Calculated properties

Within harmonic transition-state theory on optB88-vdW//rev-vdW-DF2, the reaction Mo(PhEt)* → Mo(cyclo[C(CHCH3)CHCHCHCHCH])* + H* on Mo(321) (PhEt: ethylbenzene) (remark: the same calculation in rev-vdW-DF2 missed its lab check on barriers; an adsorbate's ring lies on the surface, and has nearly left its metal; the barrier may be too low, as DFT didn't follow the whole path) is found to have a log10 of the forward rate constant in s⁻¹ (200 °C) of 10.7, a log10 of the forward rate constant in s⁻¹ (300 °C) of 11.2 and a log10 of the forward rate constant in s⁻¹ (400 °C) of 11.6.
A top Ga atom (originally bonded to 3 N and 2 Cl) carrying 1 dmae (the surface has 1 Cl fewer; dmae = 2-dimethylaminoethoxide) on GaN (0001) slab carrying 0.75 Cl per top Ga (periodic surface cell, 1.05 nm² in area) was studied in r2SCAN+rVV10 (remark: the polar slab has an unscreened field), where its Bader charge of the Ga atom equals 1.73 e, its total Bader charge of the ligands equals -0.61 e, its outward displacement of the Ga atom equals 0.04 Å, its length of the Ga atom's shortest bond to the surface equals 1.96 Å and its number of the Ga atom's remaining bonds to the surface equals 4.
The band of the antisymmetric deformation of CH3 bonded to Si (mixed with the antisymmetric deformation of CH3 bonded to N; 7 modes per cell) at the reacting site after the step SiMe3(NMe2) → SiMe3* + NMe2* on bare InP(110) surface with no adsorbates (computational cell 1.5 nm² in area) was studied in DFT-PBEsol (remark: not checked against measurements; the product may have lower forms; rough, from few k-points), where its infrared intensity (per cell, summed over both in-plane directions) equals 100 km/mol.
Within rev-vdW-DF2, Ir(hfac)(CO)₂* → Ir(hfac)(CO)* + CO* on Ir(211) at 2.2 Si per nm² precoverage (1.82 nm² cell, hfac: hexafluoroacetylacetonate) is found to have a Ir-C distance in the transition state (breaking bond) of 2.26 Å, a magnitude of the transition state's imaginary frequency (rigid slab) of 54 cm-1, a net Bader charge on the adsorbate in the transition state of -1.76 e and a zero-point correction to the forward barrier of -0.06 eV.
The point defect Cr_Ti in anatase titanium(IV) oxide (M_tot = 2 μ_B at q = 0, M_tot = 3 μ_B at q = -1) was studied in DFT-r2SCAN (remark: such values missed their lab check), where its relaxation energy (charge 0, from the geometry of charge -1) equals 0.86 eV, its Huang Rhys factor (charge 0, from the geometry of charge -1) equals 15, its effective phonon energy (charge 0, along the 0/-1 configuration coordinate) equals 48 meV, its relaxation energy (charge -1, from the geometry of charge 0) equals 0.95 eV, its Huang Rhys factor (charge -1, from the geometry of charge 0) equals 18 and its effective phonon energy (charge -1, along the 0/-1 configuration coordinate) equals 47 meV.
Within ωB97X-D3(BJ), the gas-phase reaction Hf(CH3)2Cp2 + SiH3OSiOSiH3 → Hf(Si(CH3)(OSiH3)2)(CH3)Cp2 (second reactant: a molecular model of a twofold Si, which is a silylene; surface modeled: silica) is found to have a Hirshfeld charge on the Hf in the product of 0.44 e and a Hirshfeld charge on the Si at the reaction site in the product of 0.30 e.
O-deficient site (V_O) with added S close to the a-HfO₂/a-In₂O₃ interface (5.4 Å from interface 1 on the amorphous HfO₂ side) was studied in DFT-r2SCAN (remark: one site in one model; a metastable level in HSE06; the defect moves or rebonds away from this site; a nearby site is lower; a lower state of another sort isn't counted; includes a wider rearrangement of the stack; an unsure charge correction; its depth differs with its charge; the same calculation in HSE06 missed its lab check), where its transition level above valence band of amorphous In2O3 (+5/+4) equals 0.43 eV.
monoclinic (P21/c) ZrO₂ where Y and Gd occupy 3.12% and 3.12% of the cation sites and compensating vacancies occupy 1.56% of the O sites (relaxed lattice parameters and positions (zero stress), one Zr₃₀YGdO₆₃ SQS, no configurational averaging) was studied in DFT (LDA) (remark: not checked against measurements), where its mean optical permittivity equals 5.19.
A Cl atom (bonded to Si, and to Zr of the surface; one of 2 alike) of intact adsorbed SiCl4 on clean m-ZrO₂(1̄11) (adsorbate coverage of 0.75 per nm²) was studied in PBEsol ΔSCF on r2SCAN+rVV10 geometries (remark: its lab check passed, but had no case like this; at best metastable, as a reacted form is lower), where its core-level Cl 2p3/2 binding energy (from the vacuum level of the adsorbate-free surface, calibrated to one measured line) equals 204.27 eV.
gaseous Si(OH)3(OEt) (name: ethoxytrihydroxysilane) was studied in G0W0@ωB97X-D3(BJ)//ωB97X-D3(BJ), where its binding energy of occupied level 1 (counted from the highest, with levels of like energy grouped) equals 11.0 eV, its binding energy of occupied level 2 (counted from the highest, with levels of like energy grouped) equals 11.6 eV, its binding energy of occupied level 3 (counted from the highest, with levels of like energy grouped) equals 12.1 eV, its binding energy of occupied level 4 (counted from the highest, with levels of like energy grouped) equals 12.9 eV, its binding energy of occupied level 5 (counted from the highest, with levels of like energy grouped) equals 13.4 eV and its binding energy of occupied level 6 (counted from the highest, with levels of like energy grouped) equals 13.7 eV.
Within HSE06 on r2SCAN geometries, an O atom (bonded to 4 Zn at 1.94 to 2.03 Å) (the higher in coupling of 2 such) in amorphous In-Zn-O with In:Zn = 1:5 (quenched, defect-free, sample ID 5) (remark: such values missed their lab check; a learned potential made the glass) is found to have a quadrupole coupling C_Q of ¹⁷O of -0.99 MHz.
Within ωB97M-V/SMD//B3LYP-D4, the fourth transition state in the aqueous oxidation of the Si-H bond of SiH2(NH2)-H (a cluster model of hydrogen-rich nitride or polysilazane) by HO2⁻ (3 further explicit waters, etchant at 1 mol/L, multistep oxidation; at this point: H-O forms, Si-H breaks and O-O breaks) (remark: probably too high, as this functional overestimates saddles with a long O-O bond) is found to have a Si-H Wiberg bond order (bond to the leaving group) of 0.49, an intrinsic atomic orbital charge on the central Si of 1.12 e and an intrinsic atomic orbital charge on the leaving H of -0.19 e.
Within transition-state theory on RPBE with r2SCAN+rVV10's prefactor, a stepped Au(100) surface with a single In adatom at a close-packed step (remark: the same calculation in r2SCAN+rVV10 missed its lab check on barriers) is found to have a rate per path of hopping on the terrace (25 °C) of 2.9e+07 s⁻¹, a rate per path of hopping on the terrace (100 °C) of 2.9e+08 s⁻¹, a rate per path of hopping on the terrace (250 °C) of 4.1e+09 s⁻¹ and a rate per path of hopping on the terrace (400 °C) of 1.8e+10 s⁻¹.
An O atom (neighbours Ga at 1.87 Å (which has 5 O), Ga at 1.95 Å (6 O), Ga at 1.98 Å (5 O), Ga at 2.34 Å (4 O); 3.74 Å from the defect) at an O vacancy (charge 0; the missing O was bonded to 3 Ga; nearest metals Ga at 1.5 Å, Ga at 1.6 Å, Ga at 2.2 Å, Ga at 3.1 Å and Zn at 3.5 Å) in amorphous Ga-Zn-O with Ga:Zn = 5:1 (convolved with a 1 eV broadening function, energies calibrated on the observed peak of ZnO) was studied in r2SCAN with a full core hole (remark: not checked against measurements; a learned potential made the glass), where its peak cross-section of the O K-edge absorption (1st of 3 peaks) equals 1.34 Mb, its peak cross-section of the O K-edge absorption (2nd of 3 peaks) equals 0.81 Mb and its peak cross-section of the O K-edge absorption (3rd of 3 peaks) equals 0.44 Mb.
Within r2SCAN+rVV10, the polar Pca2₁ phase of HfO₂ with 6.25 cat.% Ba and compensating vacancies on 3.12% of O sites ((111) thin film, in-plane biaxial strain 0%, one Hf₃₀Ba₂O₆₂ quasirandom supercell, homogeneous ferroelectric switching along the Pbcm path in which O²⁻ penetrates the cation planes) (remark: not checked against measurements) is found to have a switching barrier of 138.2 meV per formula unit, an energy of the reversed state relative to the start, with the dopants left in place of 0.0 meV per formula unit, a spontaneous polarization (half the charge switched along c) of 61.2 μC/cm² and a spontaneous polarization (normal to the film) of 35.5 μC/cm².
Within G0W0@ωB97X-D3(BJ)//ωB97X-D3(BJ), gaseous GaCl2(PH3) (name: dichloro(phosphine)gallium) (remark: not checked against measurements) is found to have a binding energy of occupied level 13 (counted from the highest, with levels of like energy grouped) of 15.5 eV, a binding energy of occupied level 14 (counted from the highest, with levels of like energy grouped) of 22.6 eV, a binding energy of occupied level 15 (counted from the highest, with levels of like energy grouped) of 24.0 eV, a binding energy of occupied level 16 (counted from the highest, with levels of like energy grouped) of 24.4 eV, a binding energy of occupied level 17 (counted from the highest, with levels of like energy grouped) of 26.6 eV and a binding energy of occupied level 18 (counted from the highest, with levels of like energy grouped) of 26.6 eV.